First-principles data

Crystal & Space group & Case & Theory & Result \\
\hline
low quartz (SiO2) & - & Se atom occupying an O lattice site (Se(O)), charge +1, spin 1/2, about C1 symmetry, nucleus: O with 2 Si at 1.58 to 1.62 Å, 3.12 Å from the atom with the most spin & DFT-HSE06 & Fermi contact hyperfine coupling a_iso of ¹⁷O -1.99 MHz; A_dip(¹⁷O) (A∥ = A_iso + 2A_dip) -3.99 MHz; CQ(¹⁷O) -5.32 MHz; EFG asymmetry parameter η 0.29; ∫(ρ↑ − ρ↓) dV over the atom's Voronoi cell 0.023 electrons; Np↑ − Np↓ in the atom's PAW sphere 0.018 electrons \\
monoclinic HfO2 & P21/c & C on O's site next to C on O's site, charge +1, spin 1/2, on the O site with 3 Hf at a mean 2.08 Å and the O site with 3 Hf at a mean 2.08 Å, about C1 symmetry, nucleus: O with 4 Hf at 2.13 to 2.30 Å, 2.73 Å from the atom with the most spin & DD-PBE0 on HSE06 geometries & Fermi contact hyperfine coupling a_iso of ¹⁷O -6.64 MHz; A_dip(¹⁷O) (A∥ = A_iso + 2A_dip) -2.12 MHz; CQ(¹⁷O) -0.82 MHz; ∫(ρ↑ − ρ↓) dV over the atom's Voronoi cell 0.016 electrons \\